Computed values

With r²SCAN, we obtain for the (110) surface of NiIr2 (space group Immm) (no spin) an E_surf of 2.3 J/m2.

Calculations on the (210) surface of ThCu2Cs2S4 (space group Pnnm, no. 58) with r²SCAN yield an E_surf of 0.3 J/m2.

Calculations on the (210) surface of FeTcTi2 (space group P4/mmm, no. 123) with r²SCAN yield an E_surf of 2.7 J/m2.

With r²SCAN, we obtain for the (310) surface of Sr3SbI3 (space group I4132) an E_surf of 0.3 J/m2.